DFT results

r²SCAN+rVV10 run on BaCdS2 (101) (Pnma) finished: ionisation energy = 4.86 eV
r²SCAN run on PbTi3O7 (100) (P21/m) finished: ionisation energy = 5.74 eV
r²SCAN run on CaZrO3 (0001) (R-3) finished: ionisation energy = 4.38 eV
r²SCAN+rVV10 run on Zn4GeTe5 (11-20) (P3m1) finished: ionisation energy = 5.15 eV